Computed values

As2 Mg1 S6 Ti1 (space group R3, No. 146)
functional: PBEsol
remark: without LO-TO splitting
top zone-centre optical mode: 356 cm⁻¹